First-principles data

Calculations on W$_{2}$CuAl$_{4}$Si (space group No. 115) with r2SCAN meta-GGA yield a net spin moment of 0.00 μ_B/atom. Calculations on TiBaOF4 (space group #7) with r2SCANh yield a net spin moment of 0.00 μ_B/atom. With HSE06 hybrid DFT, we obtain for Ga$_{2}$GeSe (space group No. 160) a net spin moment of 0.00 μ_B/atom. Calculations on Mg$_{2}$IrTcO$_{6}$ (space group No. 2) with r2SCAN meta-GGA yield a net spin moment of 0.00 μ_B/atom.